| crystal | case | method | remark | result |
|---|---|---|---|---|
| In8Al | (100) thin film, about 10 Å thick, with cadmium in place of the outermost indium | optB88-vdW | - | density of states within about 0.2 eV of the Fermi level 0.372 states/eV per atom |
| nickeline (NiAs) | neutral As monovacancy, nickel-rich, 32 atoms/cell | DFT (LDA) | doubtful: it includes the strain energy of another functional's geometry | formation energy 1.3 eV |